Relaxed structures from a DFT study of these cases:
- Pt on Si's site with added H near the interface of SiO2 on Si(001)
- Pt on Si's site near the interface of SiO2 on Si(001)

They can include metastable forms and reference structures, such as a clean host or a free molecule. Learned potentials proposed many of the starting structures, and made any amorphous part.

A periodic cell (H6O86PtSi165, charge +1, net moment 1 μB), relaxed in r2SCAN:
258
Lattice="12.1738 0 0 0 12.1738 0 -0.3008 0.1299 29.8115" pbc="T T T"
O 0.969 8.335 0.01
O 5.975 6.08 0.11
Si 9.364 11.259 0.111
O 3.812 1.399 0.22
Si 2.465 8.958 0.406
Si 2.261 0.934 0.539
O 10.417 10.093 0.48
Si 4.486 5.56 0.64
Si 11.73 7.685 0.633
Si 7.118 10.576 0.627
Si 5.292 1.932 0.698
Si 11.909 3.92 0.731
Si 7.465 6.625 0.672
Si 9.561 3.291 0.892
O 9.885 0.306 1.025
Si 2.324 10.993 1.682
Si 3.521 7.349 1.827
Si 6.116 0.089 1.924
Si 7.207 8.6 1.933
Si 10.908 9.441 1.924
Si 1.115 2.445 1.95
Si 8.416 4.973 2.037
Si 12.103 5.877 1.988
Si 4.824 3.746 2.074
Si 9.663 1.403 2.221
Si 4.174 11.573 3.145
Si 5.329 8.02 3.241
Si 0.515 10.429 3.163
Si 2.919 3.153 3.315
Si 1.766 6.652 3.261
Si 9.04 9.107 3.335
Si 7.804 0.7 3.436
Si 6.645 4.293 3.414
Si 10.247 5.565 3.389
Si 11.582 1.797 3.453
Si 1.125 8.562 4.543
Si 3.546 1.233 4.562
Si 5.994 6.19 4.643
Si 4.751 9.816 4.626
Si 10.874 3.691 4.7
Si 2.364 4.928 4.724
Si 8.442 10.976 4.676
Si -0.049 12.122 4.723
Si 7.204 2.491 4.794
Si 9.651 7.355 4.762
Si 1.779 0.624 6.016
Si 5.328 1.846 6.024
Si 0.52 4.319 6.049
Si 4.202 5.541 6.039
Si 11.521 7.985 6.019
Si 2.93 9.17 5.971
Si 6.589 10.383 6.012
Si 9.061 3.085 6.086
Si 7.799 6.747 6.064
Si 10.262 11.578 6.053
Si 5.982 0.033 7.383
Si 9.672 1.249 7.413
Si 1.143 2.468 7.371
Si 4.774 3.691 7.383
Si 8.424 4.917 7.423
Si -0.075 6.149 7.392
Si 3.565 7.366 7.376
Si 7.195 8.572 7.409
Si 10.876 9.771 7.417
Si 2.357 10.981 7.378
Si 7.818 0.653 8.736
Si 2.957 3.088 8.74
Si 1.752 6.741 8.746
Si 11.502 1.883 8.76
Si 6.591 4.283 8.768
Si 10.271 5.536 8.754
Si 5.38 7.948 8.775
Si 9.032 9.167 8.764
Si 0.528 10.419 8.751
Si 4.164 11.587 8.753
Si -0.075 0.069 10.124
Si 3.566 1.262 10.099
Si 7.234 2.473 10.119
Si 10.905 3.725 10.132
Si 2.372 4.912 10.109
Si 5.979 6.109 10.148
Si 9.609 7.32 10.12
Si 1.117 8.568 10.079
Si 4.78 9.775 10.123
Si 8.424 11.009 10.101
Si 11.45 7.981 11.426
Si 2.925 9.15 11.45
Si 1.747 0.687 11.484
Si 5.402 1.849 11.454
Si 9.067 3.117 11.473
Si 0.596 4.319 11.51
Si 4.152 5.473 11.545
Si 7.811 6.687 11.522
Si 6.6 10.402 11.471
Si 10.243 11.654 11.451
Si 9.678 1.312 12.829
Si -0.031 6.21 12.798
Si 7.159 8.548 12.792
Si 10.797 9.793 12.759
Si 2.329 10.981 12.771
Si 6.003 12.228 12.839
Si 1.202 2.504 12.912
Si 4.827 3.629 12.875
Si 8.466 4.876 12.921
Si 3.504 7.348 12.866
Si 8.965 9.201 14.127
Si 0.482 10.337 14.065
Si 4.15 11.539 14.134
Si 7.838 0.747 14.179
Si 11.5 1.915 14.208
Si 10.389 5.534 14.211
Si 5.355 7.956 14.208
Si 3.076 2.973 14.317
Si 6.608 4.223 14.302
Pt 1.774 6.576 14.257
Si 9.695 7.403 15.43
Si 1.058 8.475 15.417
Si -0.1 12.167 15.423
Si 5.985 6.143 15.519
Si 8.374 11.062 15.456
Si 10.942 3.721 15.639
Si 4.792 9.78 15.559
Si 3.604 1.05 15.666
Si 2.605 4.838 15.678
Si 7.167 2.387 15.772
Si 7.945 6.59 16.684
Si 10.3 11.419 16.731
Si 11.265 8.425 16.85
Si 2.837 9.267 16.766
Si 6.451 10.928 16.808
Si 1.771 12.214 16.826
Si 8.912 3.558 16.907
Si 0.708 4.279 16.942
Si 5.552 1.045 17.03
O 8.309 5.066 17.148
Si 4.394 5.493 17.104
O 10.817 9.94 17.214
O 2.219 10.696 17.256
O 0.462 5.72 17.65
H 4.964 4.303 17.806
H 10.061 0.096 17.926
O 7.843 7.621 17.94
O 3.054 8.32 18.092
O 1.012 3.245 18.165
O 6.903 10.159 18.195
O 1.313 0.665 18.256
O 9.267 3.106 18.438
O 11.408 7.816 18.351
Si 4.157 7.262 18.674
Si 7.024 8.676 18.846
Si 11.752 6.327 18.857
O 10.394 5.476 18.996
O 5.519 8.098 18.961
Si 1.588 2.032 19.064
Si 4.61 1.341 19.229
O 3.197 2.181 19.24
Si 9.695 4.155 19.614
O 4.326 12.009 19.805
O 5.617 2.137 20.213
O 0.444 6.348 20.195
O 3.72 6.721 20.16
O 7.821 8.809 20.236
O 8.413 4.642 20.438
O 0.792 1.948 20.467
O 10.793 3.424 20.507
H 2.135 11.004 20.601
O 6.077 5.726 20.8
O 10.587 0.876 21.139
O 8.001 1.473 21.073
H 2.43 7.969 21.147
O 8.716 11.146 21.125
Si 3.466 11.386 21.066
Si 11.544 2.19 21.203
Si 4.716 6.357 21.415
Si 6.559 2.034 21.528
Si 7.28 4.932 21.532
Si 8.123 9.704 21.556
Si 9.107 0.442 21.652
Si 0.551 6.946 21.691
O 4.213 10.095 21.687
O 1.732 8.04 21.806
O 6.739 3.525 22.128
O 11.327 7.654 22.065
O 3.361 0.359 22.204
O 5.08 7.705 22.214
O 4.014 5.243 22.343
O 6.725 9.837 22.344
O 9.203 9.039 22.532
Si 5.24 9.265 22.609
O 5.873 1.078 22.651
O 11.781 2.643 22.735
O 0.782 5.668 22.654
O 7.789 5.851 22.764
Si 4.345 1.138 23.219
O 3.906 2.687 23.177
O 9.974 4.574 23.204
Si 10.4 8.24 23.238
O 9.02 0.533 23.266
Si 3.88 4.231 23.601
Si 11 3.509 23.862
Si 8.962 5.654 23.865
O 9.748 7.038 24.116
Si 1.076 5.301 24.193
O 11.296 9.153 24.236
O 4.975 9.434 24.204
O 2.458 4.498 24.306
O 11.289 0.235 24.466
Si 9.839 0.933 24.594
O 4.247 0.45 24.688
O -0.092 4.318 24.75
O 5.048 4.508 24.696
O 10.087 2.521 24.753
O 1.136 6.665 25.04
O 1.694 11.999 24.965
O 4.805 7.052 25.136
O 8.384 5.113 25.265
Si 5.432 8.506 25.459
O 7.06 8.495 25.605
Si 0.217 12.162 25.609
Si 11.18 9.384 25.846
Si 3.084 12.279 25.763
O 9.047 0.446 25.892
Si 4.946 5.622 25.869
O 9.585 9.434 26.1
O -0.245 10.758 26.312
Si 1.115 7.38 26.487
O 2.259 8.525 26.507
O 0.31 1.326 26.564
O 11.861 8.14 26.649
Si 8.07 9.267 26.62
O 2.908 1.399 26.733
Si 7.749 5.075 26.743
O 3.309 11.009 26.733
O 3.675 5.26 26.779
O 6.281 5.749 26.76
O 7.448 10.751 26.825
O 4.818 8.973 26.887
O 7.459 3.552 27.183
Si 8.268 12.097 27.184
Si 3.322 9.483 27.256
Si 1.554 1.935 27.453
O 1.746 3.555 27.618
O 1.38 6.214 27.603
O 7.258 1.034 27.764
Si 2.472 5.012 27.817
O 8.735 5.872 27.76
O 8.168 8.472 28.024
Si 7.279 2.518 28.401
O 9.321 11.741 28.361
Si 8.739 7.152 28.787
O 3.02 9.39 28.849
O 1.267 1.22 28.885
H -0.161 4.292 29.136
O 5.888 2.623 29.243
H 6.024 10.488 29.2
O 3.154 5.157 29.285
O 10.267 7.424 29.327
O 8.555 2.795 29.352

A periodic cell (H6O86PtSi165, charge +2), relaxed in r2SCAN:
258
Lattice="12.1738 0 0 0 12.1738 0 -0.3008 0.1299 29.8115" pbc="T T T"
O 0.973 8.328 0.013
O 5.977 6.07 0.112
Si 9.371 11.251 0.102
O 3.817 1.393 0.227
Si 2.469 8.951 0.397
Si 2.265 0.93 0.531
O 10.419 10.079 0.476
Si 4.487 5.553 0.631
Si 11.733 7.675 0.625
Si 7.124 10.57 0.617
Si 5.299 1.927 0.692
Si 11.911 3.912 0.725
Si 7.469 6.618 0.664
Si 9.563 3.281 0.886
O 9.895 0.291 1.027
Si 2.329 10.986 1.684
Si 3.525 7.342 1.829
Si 6.122 0.08 1.921
Si 7.21 8.594 1.926
Si 10.909 9.432 1.92
Si 1.117 2.439 1.95
Si 8.419 4.963 2.033
Si 12.107 5.868 1.988
Si 4.827 3.739 2.074
Si 9.668 1.392 2.215
Si 4.182 11.565 3.141
Si 5.334 8.012 3.237
Si 0.519 10.419 3.157
Si 2.923 3.143 3.311
Si 1.77 6.642 3.257
Si 9.042 9.096 3.329
Si 7.809 0.691 3.431
Si 11.584 1.788 3.449
Si 6.648 4.285 3.411
Si 10.249 5.555 3.385
Si 1.129 8.554 4.543
Si 3.553 1.222 4.563
Si 5.995 6.181 4.642
Si 4.759 9.807 4.627
Si 10.877 3.681 4.699
Si 2.364 4.917 4.725
Si 8.448 10.966 4.674
Si -0.044 12.111 4.721
Si 7.209 2.479 4.793
Si 9.654 7.345 4.758
Si 1.782 0.614 6.013
Si 5.332 1.837 6.024
Si 0.521 4.309 6.048
Si 4.203 5.531 6.036
Si 11.523 7.976 6.015
Si 2.936 9.162 5.968
Si 6.598 10.376 6.011
Si 10.267 11.568 6.049
Si 9.065 3.075 6.083
Si 7.803 6.739 6.06
Si 9.674 1.238 7.412
Si 1.145 2.457 7.371
Si 4.777 3.68 7.383
Si 8.425 4.908 7.418
Si -0.074 6.141 7.391
Si 3.568 7.358 7.375
Si 7.205 8.562 7.41
Si 10.881 9.759 7.418
Si 2.361 10.971 7.38
Si 5.988 12.196 7.387
Si 7.822 0.645 8.737
Si 2.958 3.078 8.738
Si 1.754 6.732 8.741
Si 11.503 1.869 8.756
Si 6.595 4.273 8.763
Si 10.273 5.527 8.751
Si 5.385 7.943 8.77
Si 9.043 9.159 8.771
Si 0.531 10.409 8.751
Si 4.164 11.582 8.753
Si -0.075 0.056 10.126
Si 3.567 1.254 10.102
Si 7.235 2.465 10.119
Si 10.896 3.71 10.124
Si 2.373 4.905 10.105
Si 5.991 6.104 10.136
Si 9.617 7.303 10.129
Si 1.122 8.553 10.082
Si 4.788 9.767 10.124
Si 8.429 11.001 10.104
Si 11.466 7.971 11.44
Si 2.926 9.152 11.449
Si 1.745 0.676 11.482
Si 5.401 1.845 11.453
Si 9.063 3.11 11.475
Si 0.592 4.293 11.493
Si 4.165 5.463 11.526
Si 7.811 6.682 11.526
Si 6.603 10.402 11.473
Si 10.247 11.646 11.456
Si 6.003 0.055 12.84
Si 9.674 1.304 12.831
Si -0.061 6.152 12.799
Si 7.172 8.552 12.791
Si 10.799 9.78 12.768
Si 2.332 10.976 12.78
Si 1.19 2.489 12.908
Si 4.828 3.631 12.868
Si 8.45 4.867 12.923
Si 3.555 7.341 12.853
Si 8.967 9.201 14.14
Si 0.486 10.325 14.069
Si 4.144 11.565 14.14
Si 7.832 0.749 14.182
Si 11.492 1.905 14.211
Si 10.365 5.519 14.226
Pt 1.76 6.654 14.207
Si 5.374 7.976 14.216
Si 3.057 3.009 14.295
Si 6.596 4.224 14.309
Si 9.691 7.4 15.442
Si -0.106 12.156 15.427
Si 5.98 6.152 15.519
Si 1.043 8.484 15.48
Si 8.368 11.068 15.46
Si 10.923 3.705 15.648
Si 2.547 4.907 15.621
Si 4.785 9.799 15.561
Si 3.595 1.087 15.671
Si 7.156 2.387 15.775
Si 7.938 6.59 16.695
Si 10.287 11.43 16.742
Si 2.841 9.299 16.796
Si 6.446 10.937 16.815
Si 1.763 12.244 16.827
Si 8.895 3.552 16.92
Si 0.68 4.31 16.936
Si 11.234 8.433 16.89
Si 5.543 1.057 17.038
O 8.293 5.061 17.149
Si 4.343 5.549 17.069
O 10.785 9.949 17.239
O 2.236 10.736 17.267
O 0.427 5.751 17.636
H 4.823 4.297 17.728
H 10.054 0.126 17.923
O 7.843 7.629 17.941
O 1.059 3.288 18.143
O 3.052 8.361 18.124
O 1.288 0.706 18.241
O 6.897 10.163 18.195
O 9.251 3.102 18.447
O 11.376 7.827 18.387
Si 4.146 7.283 18.69
Si 11.729 6.33 18.871
Si 7.024 8.682 18.853
O 10.376 5.471 18.989
O 5.521 8.097 18.959
Si 1.591 2.063 19.06
Si 4.609 1.342 19.242
O 3.2 2.186 19.24
Si 9.68 4.155 19.623
O 4.322 12.008 19.804
O 5.622 2.137 20.215
O 0.435 6.332 20.197
O 3.714 6.722 20.163
O 7.825 8.814 20.238
O 8.398 4.646 20.438
O 0.788 1.984 20.455
O 10.784 3.433 20.51
H 2.132 11.006 20.6
O 6.066 5.723 20.802
O 10.591 0.882 21.132
O 8.006 1.479 21.073
O 8.719 11.15 21.12
Si 3.462 11.385 21.069
Si 11.541 2.201 21.204
H 2.424 7.973 21.154
Si 4.71 6.357 21.423
Si 6.563 2.034 21.534
Si 7.27 4.933 21.539
Si 9.112 0.446 21.65
Si 8.125 9.711 21.56
Si 0.544 6.942 21.693
O 4.209 10.092 21.687
O 1.713 8.049 21.797
O 6.736 3.524 22.135
O 11.315 7.642 22.061
O 3.361 0.36 22.204
O 5.078 7.707 22.213
O 4.005 5.245 22.349
O 6.723 9.843 22.339
O 9.203 9.045 22.535
O 5.875 1.073 22.65
Si 5.24 9.267 22.61
O 11.78 2.649 22.735
O 0.787 5.668 22.656
O 7.782 5.855 22.765
Si 4.347 1.137 23.22
O 3.91 2.685 23.175
O 9.97 4.575 23.202
Si 10.397 8.238 23.238
O 9.025 0.535 23.263
Si 3.877 4.227 23.605
Si 10.996 3.512 23.863
Si 8.958 5.655 23.864
O 9.742 7.04 24.118
Si 1.076 5.298 24.195
O 11.301 9.146 24.234
O 4.978 9.433 24.205
O 2.454 4.488 24.311
O 11.291 0.235 24.464
Si 9.841 0.934 24.591
O 4.25 0.448 24.688
O 5.046 4.505 24.697
O 10.086 2.522 24.753
O -0.098 4.322 24.752
O 1.143 6.662 25.043
O 1.697 11.998 24.964
O 4.808 7.049 25.137
O 8.382 5.109 25.262
Si 5.436 8.504 25.458
O 7.063 8.488 25.604
Si 0.219 12.16 25.606
Si 11.184 9.382 25.842
Si 3.087 12.277 25.762
O 9.047 0.444 25.889
Si 4.947 5.62 25.869
O 9.589 9.431 26.097
O -0.242 10.755 26.308
Si 1.117 7.378 26.487
O 2.261 8.523 26.511
O 0.31 1.323 26.563
Si 8.075 9.261 26.615
O 2.91 1.398 26.733
Si 7.748 5.068 26.738
O 11.863 8.139 26.651
O 3.311 11.009 26.735
O 3.676 5.261 26.781
O 6.281 5.741 26.765
O 7.452 10.743 26.827
O 4.822 8.972 26.887
O 7.462 3.543 27.179
Si 8.272 12.091 27.178
Si 3.327 9.482 27.252
Si 1.554 1.934 27.446
O 1.744 3.554 27.618
O 1.38 6.215 27.608
O 7.261 1.023 27.767
Si 2.47 5.01 27.813
O 8.737 5.86 27.76
O 8.175 8.465 28.021
Si 7.283 2.509 28.394
O 9.328 11.737 28.356
Si 8.743 7.143 28.777
O 3.026 9.387 28.849
O 1.27 1.221 28.883
H -0.152 4.28 29.132
O 5.894 2.618 29.243
H 6.024 10.481 29.195
O 8.557 2.786 29.35
O 3.152 5.15 29.286
O 10.27 7.41 29.326

A periodic cell (H6O86PtSi165, charge +1, net moment 1 μB), relaxed in r2SCAN:
258
Lattice="12.1738 0 0 0 12.1738 0 -0.3008 0.1299 29.8115" pbc="T T T"
O 0.953 8.338 0.004
O 5.96 6.087 0.098
Si 9.345 11.254 0.121
O 3.795 1.403 0.213
Si 2.45 8.96 0.398
Si 2.246 0.933 0.533
O 10.39 10.078 0.48
Si 4.473 5.564 0.626
Si 11.717 7.683 0.629
Si 7.096 10.58 0.621
Si 5.279 1.936 0.678
Si 11.887 3.921 0.72
Si 7.451 6.63 0.658
Si 9.541 3.288 0.884
O 9.875 0.291 1.043
Si 2.301 10.995 1.677
Si 3.5 7.349 1.818
Si 6.093 0.095 1.913
Si 1.093 2.448 1.939
Si 7.184 8.603 1.923
Si 10.887 9.435 1.925
Si 8.395 4.974 2.025
Si 12.083 5.876 1.984
Si 4.806 3.749 2.058
Si 9.642 1.405 2.22
Si 4.149 11.581 3.135
Si 5.303 8.026 3.229
Si 0.488 10.438 3.157
Si 2.896 3.162 3.299
Si 1.742 6.659 3.253
Si 9.013 9.111 3.33
Si 7.776 0.708 3.428
Si 11.558 1.809 3.448
Si 6.62 4.3 3.401
Si 10.222 5.573 3.381
Si 3.516 1.243 4.549
Si 1.095 8.571 4.536
Si 5.962 6.195 4.63
Si 4.72 9.823 4.615
Si 10.845 3.701 4.695
Si 2.334 4.934 4.714
Si 8.409 10.983 4.668
Si 12.092 12.132 4.718
Si 7.173 2.498 4.784
Si 9.619 7.36 4.756
Si 1.746 0.639 6.005
Si 5.294 1.859 6.012
Si 0.488 4.332 6.042
Si 4.169 5.553 6.026
Si 11.488 7.999 6.011
Si 2.897 9.184 5.963
Si 6.552 10.395 6.001
Si 10.223 11.591 6.045
Si 9.027 3.096 6.078
Si 7.763 6.753 6.051
Si 5.94 0.045 7.373
Si 9.625 1.26 7.409
Si 1.107 2.479 7.363
Si 4.736 3.703 7.369
Si 8.381 4.924 7.414
Si 12.06 6.163 7.383
Si 3.526 7.377 7.364
Si 7.152 8.578 7.389
Si 10.839 9.787 7.41
Si 2.323 10.999 7.368
Si 7.763 0.672 8.734
Si 11.46 1.895 8.746
Si 2.921 3.106 8.73
Si 10.227 5.55 8.742
Si 1.712 6.755 8.735
Si 8.985 9.176 8.741
Si 0.491 10.447 8.74
Si 4.122 11.613 8.748
Si 6.543 4.3 8.759
Si 5.338 7.965 8.761
Si 12.064 0.096 10.125
Si 3.526 1.288 10.101
Si 7.161 2.491 10.121
Si 10.854 3.732 10.113
Si 2.322 4.922 10.098
Si 5.925 6.125 10.134
Si 9.555 7.334 10.103
Si 1.077 8.591 10.057
Si 4.741 9.794 10.107
Si 8.373 11.014 10.076
Si 9.008 3.125 11.443
Si 11.407 7.996 11.389
Si 2.881 9.187 11.428
Si 10.195 11.647 11.417
Si 1.707 0.744 11.494
Si 5.332 1.891 11.491
Si 0.539 4.323 11.49
Si 4.093 5.506 11.533
Si 7.752 6.706 11.506
Si 6.554 10.426 11.459
Si -0.056 6.229 12.744
Si 10.765 9.796 12.738
Si 2.302 11.027 12.745
Si 5.965 0.076 12.844
Si 9.603 1.298 12.773
Si 3.43 7.382 12.845
Si 7.102 8.571 12.781
Si 4.718 3.684 12.912
Si 8.402 4.88 12.888
Si 1.138 2.546 12.953
Si 0.467 10.352 14.025
Si 10.346 5.535 14.132
Si 8.93 9.201 14.101
Si 4.102 11.597 14.135
Si 7.808 0.753 14.185
Si 11.401 1.862 14.163
Si 5.281 8.002 14.194
Si 6.541 4.253 14.286
Pt 1.733 6.576 14.255
Si 2.96 3.125 14.423
Si 9.678 7.387 15.375
Si 1.128 8.521 15.374
Si -0.148 12.14 15.425
Si 10.72 3.651 15.537
Si 5.985 6.205 15.488
Si 8.382 11.057 15.45
Si 4.748 9.833 15.563
Si 3.549 1.123 15.661
Si 7.067 2.397 15.756
Si 2.566 5.049 15.889
O 11.927 3.732 16.645
Si 7.934 6.624 16.666
Si 11.338 8.329 16.714
Si 1.724 0.142 16.811
Si 2.809 9.378 16.823
Si 6.45 10.945 16.775
Si 10.313 11.293 16.767
Si 8.764 3.574 16.884
Si 5.509 1.028 17.007
Si 4.469 5.608 17.144
O 8.226 5.1 17.181
O 10.842 9.797 17.22
O 2.197 10.816 17.322
Si 0.909 4.531 17.476
H 5.009 4.413 17.863
O 7.811 7.673 17.902
H 10.084 12.098 17.993
O 1.232 0.929 18.145
O 11.698 7.53 18.069
O 3.052 8.409 18.133
O 6.93 10.217 18.175
O 9.222 3.099 18.381
O 1.51 3.52 18.599
Si 4.181 7.364 18.704
Si 11.933 6.092 18.77
Si 7.041 8.74 18.835
O 10.466 5.415 18.958
O 5.525 8.215 19.015
Si 1.723 2.046 19.206
Si 4.763 1.192 19.276
O 3.306 1.892 19.444
Si 9.732 4.103 19.565
O 4.613 11.846 19.87
O 5.772 2.062 20.19
O 0.508 6.341 20.166
O 3.757 6.769 20.174
O 7.87 8.837 20.208
O 10.833 3.303 20.403
O 8.488 4.627 20.433
H 2.273 11.051 20.494
O 0.855 1.849 20.552
O 6.121 5.72 20.75
O 8.121 1.521 21.137
O 8.709 11.156 21.136
Si 3.597 11.316 21.056
O 10.656 0.799 21.204
Si 11.582 2.134 21.211
H 2.456 7.996 21.199
Si 4.763 6.332 21.398
Si 6.651 2.037 21.549
Si 7.33 4.938 21.495
Si 8.134 9.705 21.552
Si 9.159 0.418 21.698
Si 0.561 6.945 21.661
O 4.184 9.961 21.708
O 1.718 8.058 21.812
O 11.325 7.639 22.024
O 6.771 3.546 22.109
O 3.495 0.283 22.199
O 4.051 5.191 22.286
O 5.149 7.63 22.267
O 6.726 9.814 22.325
O 9.213 9.038 22.526
O 0.782 5.669 22.631
Si 5.265 9.2 22.627
O 5.963 1.098 22.686
O 11.786 2.668 22.72
O 7.816 5.87 22.729
Si 4.421 1.116 23.223
O 3.934 2.65 23.154
O 9.976 4.57 23.197
Si 10.417 8.23 23.21
O 9.041 0.478 23.31
Si 3.901 4.2 23.561
Si 8.969 5.661 23.848
Si 11.008 3.516 23.855
O 9.77 7.036 24.103
O 2.471 4.474 24.247
Si 1.096 5.295 24.163
O 11.318 9.143 24.206
O 5.006 9.408 24.218
O 11.329 0.238 24.452
Si 9.876 0.925 24.61
O 4.295 0.451 24.702
O 10.106 2.518 24.746
O -0.079 4.327 24.737
O 5.054 4.497 24.666
O 1.186 6.653 25.017
O 1.736 11.993 24.955
O 4.803 7.037 25.149
O 8.375 5.126 25.245
Si 5.448 8.482 25.477
O 7.077 8.467 25.616
Si 0.254 12.148 25.592
Si 11.203 9.37 25.816
Si 3.12 12.275 25.763
O 9.109 0.453 25.927
Si 4.942 5.595 25.853
O 9.608 9.42 26.08
O -0.215 10.74 26.283
O 0.332 1.309 26.55
Si 1.138 7.369 26.462
O 2.277 8.518 26.5
O 11.881 8.123 26.615
Si 8.094 9.262 26.606
O 2.928 1.389 26.74
Si 7.748 5.07 26.726
O 3.338 11.001 26.73
O 3.668 5.215 26.752
O 6.27 5.719 26.756
O 7.473 10.749 26.792
O 4.834 8.957 26.904
O 7.477 3.542 27.165
Si 8.282 12.095 27.181
Si 3.336 9.476 27.256
Si 1.564 1.92 27.448
O 1.741 3.54 27.617
O 1.387 6.204 27.583
O 7.254 1.026 27.743
O 8.725 5.877 27.746
Si 2.47 4.996 27.8
O 8.187 8.487 28.022
Si 7.273 2.51 28.382
O 9.311 11.737 28.376
Si 8.734 7.154 28.776
O 3.012 9.39 28.846
O 1.258 1.207 28.876
H -0.182 4.299 29.126
O 5.875 2.616 29.218
H 6.014 10.496 29.186
O 8.538 2.782 29.348
O 3.152 5.156 29.266
O 10.261 7.414 29.321
